Calculated properties

formula, system, functional, remark, result
amorphous In-Zn oxide (In:Zn = 1:5), "Zn atom (bonded to 5 O; 3.38 Å from the defect) at an O vacancy (charge 0; the missing O was bonded to 2 In and 2 Zn; nearest metals In at 1.5 Å, Zn at 2.0 Å, In at 2.5 Å, Zn at 2.5 Å and Zn at 3.3 Å)", DFT (r2SCAN), such values missed their lab check; a learned potential made the glass; includes a lasting rearrangement of the glass, ⁶⁷Zn quadrupole coupling constant (C_Q) -21.1 MHz; EFG asymmetry parameter η 0.49
amorphous In-Ga-Zn oxide (In:Ga:Zn = 1:3:2), "Zn atom (neighbours O at 1.95, 1.99 and 2.19 Å; H at 1.57 Å; nearest metal Ga at 2.84 Å; 1.57 Å from the defect) at an O vacancy holding one H (charge -1; as H on metal; the missing O was bonded to 2 Ga and 1 Zn; nearest metals Ga at 1.5 Å, Ga at 1.6 Å, Zn at 2.0 Å, Ga at 3.5 Å and Zn at 3.5 Å)", DFT (r2SCAN), "such values missed their lab check; a learned potential made the glass; metals trap two of the electrons, and in HSE06 such forms are almost never as stable as charge +1", ⁶⁷Zn quadrupole coupling constant (C_Q) 29.5 MHz; EFG asymmetry parameter η 0.85
amorphous indium gallium zinc oxide with an atomic ratio of In:Ga:Zn = 1:2:1, "Zn atom (neighbours O at 1.92, 1.93 and 1.95 Å; H at 1.71 Å; nearest metal Ga at 3.12 Å; 1.71 Å from the defect) at an O vacancy holding one H (charge +1; as H on metal; the missing O was bonded to 2 In, 1 Ga and 1 Zn; nearest metals Zn at 2.0 Å, In at 2.2 Å, In at 2.3 Å, Ga at 2.5 Å and In at 3.3 Å)", DFT (r2SCAN), such values missed their lab check; a learned potential made the glass, ⁶⁷Zn quadrupole coupling constant (C_Q) 13.5 MHz; EFG asymmetry parameter η 0.61
amorphous indium gallium zinc oxide with an atomic ratio of In:Ga:Zn = 1:4:1, "Zn atom (bonded to 4 O; 2.59 Å from the defect) at interstitial H (charge -1; as H on metal; nearest metals Ga at 1.7 Å, Zn at 1.9 Å, Zn at 2.6 Å, Ga at 3.1 Å and Ga at 3.3 Å)", LAK on r²SCAN geometries, such values missed their lab check; a learned potential made the glass; usually not the lowest form at this charge, ⁶⁷Zn quadrupole coupling constant (C_Q) 20.4 MHz
amorphous Ga-Zn-O with Ga:Zn = 1:1, "Zn atom (bonded to 4 O; 2.64 Å from the defect) at interstitial H (charge -1; as a hydroxyl; nearest metals Zn at 2.3 Å, Zn at 2.5 Å, Zn at 2.6 Å, Zn at 2.6 Å and Ga at 2.8 Å)", DFT (r2SCAN), such values missed their lab check; a learned potential made the glass; metals trap two of the electrons, ⁶⁷Zn quadrupole coupling constant (C_Q) 30.7 MHz; EFG asymmetry parameter η 0.85
amorphous indium gallium zinc oxide with an atomic ratio of In:Ga:Zn = 10:1:1, "Zn atom (bonded to 4 O and 1 H; to 4 O without the defect; 1.97 Å from the defect) at an O vacancy holding one H (charge +1; as H on metal; the missing O was bonded to 1 In, 1 Ga and 1 Zn; nearest metals Ga at 1.8 Å, Zn at 2.0 Å, In at 2.2 Å, In at 3.3 Å and In at 3.7 Å)", LAK on r²SCAN geometries, such values missed their lab check; a learned potential made the glass; the structure isn't a minimum in HSE06, ⁶⁷Zn quadrupole coupling constant (C_Q) 29.6 MHz
amorphous Ga-Zn oxide (Ga:Zn = 1:5), "Zn atom (bonded to 4 O; 3.56 Å from the defect) at an O vacancy holding one H (charge +1; as H on metal; the missing O was bonded to 5 Zn; nearest metals Zn at 1.9 Å, Zn at 2.3 Å, Zn at 2.3 Å, Zn at 2.4 Å and Zn at 2.7 Å)", HSE06 on r²SCAN geometries, such values missed their lab check; a learned potential made the glass, ⁶⁷Zn quadrupole coupling constant (C_Q) -22.5 MHz
amorphous Ga-Zn-O with Ga:Zn = 1:2, "Zn atom (bonded to 4 O at 1.92 to 2.10 Å), quenched, defect-free, sample ID 7", DFT (r2SCAN), "such values missed their lab check; a learned potential made the glass; the sign means little, as η is near 1", ⁶⁷Zn quadrupole coupling constant (C_Q) 18.5 MHz; EFG asymmetry parameter η 0.94
amorphous indium gallium zinc oxide with an atomic ratio of In:Ga:Zn = 1:3:6, "Zn atom (bonded to 4 O; 2.71 Å from the defect) at an O vacancy (charge +2; the missing O was bonded to 1 Ga and 2 Zn; nearest metals Zn at 1.8 Å, Ga at 2.4 Å, Zn at 2.5 Å, Zn at 2.7 Å and Ga at 2.8 Å)", DFT (r2SCAN), such values missed their lab check; a learned potential made the glass; includes a lasting rearrangement of the glass, ⁶⁷Zn quadrupole coupling constant (C_Q) 37.9 MHz; EFG asymmetry parameter η 0.21
amorphous In-Zn-O with In:Zn = 1:2, "Zn atom (bonded to 4 O; 2.98 Å from the defect) at an O vacancy with two H 4.3 Å away (charge 0; as two H on metals; the missing O was bonded to 4 In; the metals nearest to the vacant site are In at 2.2 Å, In at 2.7 Å, In at 2.7 Å, In at 2.9 Å and Zn at 3.0 Å)", LAK on r²SCAN geometries, such values missed their lab check; a learned potential made the glass; includes a lasting rearrangement of the glass, ⁶⁷Zn quadrupole coupling constant (C_Q) 18.8 MHz
amorphous In-Ga-Zn oxide (In:Ga:Zn = 4:1:1), "Zn atom (neighbours O at 1.82, 1.90 and 1.92 Å; nearest metal In at 3.01 Å; 2.4 Å from the defect) at an O vacancy (charge +2; the missing O was bonded to 2 In and 1 Zn; nearest metals In at 2.3 Å, Zn at 2.4 Å, In at 2.6 Å, Zn at 2.9 Å and In at 3.1 Å)", DFT (r2SCAN), such values missed their lab check; a learned potential made the glass, ⁶⁷Zn quadrupole coupling constant (C_Q) 52.3 MHz; EFG asymmetry parameter η 0.44
amorphous In-Zn-O with In:Zn = 1:3, "Zn atom (bonded to 4 O; 3.40 Å from the defect) at interstitial H (charge -1; as a hydroxyl; nearest metals In at 2.6 Å, Zn at 2.7 Å, In at 2.7 Å, Zn at 2.9 Å and Zn at 2.9 Å)", LAK on r²SCAN geometries, "such values missed their lab check; a learned potential made the glass; it may ionize in a larger cell; metals trap two of the electrons, and in HSE06 such forms are almost never as stable as charge +1; includes a lasting rearrangement of the glass", ⁶⁷Zn quadrupole coupling constant (C_Q) 21.1 MHz